First-principles data

When a Ga atom (bonded to 5 O; 3.18 Å from the defect) at interstitial H (charge -1; as H on metal; nearest metals Ga at 1.6 Å, Zn at 2.9 Å, Ga at 3.2 Å, In at 3.2 Å and Ga at 3.3 Å) in amorphous InGaZnO4 is calculated with r²SCAN (remark: such values missed their lab check; a learned potential made the glass; usually not the lowest form at this charge), the quadrupole coupling C_Q of ⁷¹Ga is -20.1 MHz and the field-gradient asymmetry η is 0.84.